Computed values

r2SCAN run on W2C [P-31m], Re diffusion by exchange with a vacancy, occupying the W lattice site, associated with a missing W atom finished: rhenium Bader net charge in the minimum-energy state = 0.38 e, local magnetic moment on Re in the most stable configuration = 0 μ_B, relaxation volume Ω_rel of the lowest-energy state = -4.8 Å³, nearest rhenium-carbon separation in the lowest-energy state = 2.07 Å
r2SCAN run on RhSi [Pnma], Re hopping between interstitial positions, lattice parameters b < a < c finished: q_Bader(Re) at the transition state = -0.48 e, m_Re at the TS = 0 μ_B, transition-state relaxation volume = 20.6 Å³, minimum Re-Si distance at the transition state = 2.31 Å, minimum Re-Rh distance at the transition state = 2.50 Å
r2SCAN run on Ni3Si [Pm-3m], Re diffusion by exchange with a vacancy, occupying the Ni lattice site, associated with a missing Ni atom finished: rhenium Bader net charge in the minimum-energy state = -0.23 e, local magnetic moment on Re in the most stable configuration = 0.37 μ_B, relaxation volume Ω_rel of the lowest-energy state = 3.2 Å³, nearest rhenium-nickel separation in the lowest-energy state = 2.51 Å, nearest rhenium-silicon separation in the lowest-energy state = 2.51 Å
r2SCAN run on Re-for-Zr substitution in amorphous ZrB2, averaged over sites (remark: a learned potential made the glass) finished: net atomic charge of Re from Bader analysis = 0.13 e, volume enclosed by the zero-flux surfaces around Re = 17.4 Å³, Re magnetic moment = 0 μ_B, distance between Re and the closest atom = 2.25 Å